{"compound": "NH2- and NH-covered beta-phase Si3N4(0001) (6.0 and 6.0 per nm², respectively)", "system": "N atom (in C9H24HfN3; bonded to 2 C and Hf; accepting an H bond from N; one of 3 alike) of the adsorbed product of the step N-H* + Hf(NEtMe)4 → N-Hf(NEtMe)3* + HNEtMe, 0.67 nm⁻² coverage", "method": "r²SCAN ΔSCF on r²SCAN+rVV10 geometries", "remark": "its lab check passed, but had no case like this; the product may have lower forms", "N 1s BE (vs. E_vac of the adsorbate-free surface, one-point calibration to experiment) [eV]": 401.28, "N 1s core-level shift with respect to the substrate line [eV]": 0.86, "N 1s XPS shift due to initial-state effects, measured from the substrate's own peak [eV]": 0.59, "final-state term of ΔE_B(N 1s) relative to the substrate peak [eV]": 0.27}
{"compound": "low-cristobalite SiO2 (101) facet terminated by single silanols at 4.9/nm²", "system": "N atom (in C12H34HfN4; bonded to H, 2 C and Hf; donating an H bond to O; N-C 1.48 to 1.49 Å, N-Hf 2.41 Å) of reacted Hf(NEtMe)4 (turned into C12H34HfN4 (with H2 from the slab, on O)), 0.61 nm⁻² coverage", "method": "HSE06 ΔSCF on r²SCAN+rVV10 geometries", "remark": "its lab check passed, but had no case like this; other products may be lower", "N 1s BE (vs. E_vac of the adsorbate-free surface, one-point calibration to experiment) [eV]": 405.83}